Formula  Symmetry  Functional  Atomic volume [Å^3/atom]
tetragonal Ca3SnS4  P4/mmm  LDA  22.3